(010) monoclinic ReCaSr<sub>2</sub>O<sub>6</sub> surface (P2<sub>1</sub>/c) by r²SCAN => work function 3.19 eV